First-principles data

| compound | system | method | result |
|---|---|---|---|
| the product complex of the gas-phase ligand exchange Ti(CH3)2F2 + Al(CH3)3 → Ti(CH3)3F + Al(CH3)2F | singlet | ωB97X-D3(BJ) | r_Al–F (bond formed during the reaction) 1.81 angstrom; Al-F Mayer bond order (bond formed by the reaction) 0.59 |
| vapor-phase ligand metathesis of AlF3 with SnCl4 giving AlClF2 and SnCl3F | - | ωB97X-D3(BJ) | length of the reacting Al–F bond in the first reactant 1.64 angstrom; MBO of the reacting Al–F bond in reactant 1 1.15; Hirshfeld partial charge on the Al atom of the first reactant 0.86 e; internuclear distance of the reacting Sn–Cl bond in the second reactant 2.28 angstrom; Mayer bond order of the reacting Sn-Cl bond in the second reactant 1.04; Hirshfeld charge on Sn in the second reactant 0.56 e |
| the transition state of the gas-phase ligand exchange SiH2F2 + AlH3 → SiH3F + AlH2F | singlet path | ωB97X-D3(BJ) | Al···F separation in the nascent bond 1.79 angstrom; Mayer bond order between the bond-forming Al and F atoms 0.63 |
| the reactant complex of the gas-phase protolysis AlFI2 + HI → AlI3 + HF | singlet | ωB97X-D3(BJ) | scissile Al–F bond distance 1.65 angstrom; Mayer bond order of the Al–F bond broken in the reaction 1.11; scissile H–I bond distance 1.61 angstrom; Mayer bond order of the H–I bond broken in the reaction 0.96; r_Al–I (bond formed during the reaction) 2.77 angstrom; Al-I Mayer bond order (bond formed by the reaction) 0.46 |
| product adduct in the gas-phase ligand-exchange reaction of WO(CH3)F3 with Al(CH3)3 to give WO(CH3)2F2 and Al(CH3)2F | singlet | ωB97X-V | r_Al–F (bond formed during the reaction) 1.82 angstrom; Al-F Mayer bond order (bond formed by the reaction) 0.61 |
| an intermediate of the gas-phase ligand exchange MoO2F2 + Al(N(CH3)2)3 → MoO2(N(CH3)2)F + Al(N(CH3)2)2F | singlet, with both the old and the new bonds | ωB97X-D3(BJ) | r_Al–F (bond formed during the reaction) 1.77 angstrom; Al-F Mayer bond order (bond formed by the reaction) 0.67 |